First-principles data

[r²SCAN] ScSe2 (space group C2/m, No. 12), (100)-oriented surface: surface energy = 0.46 J/m²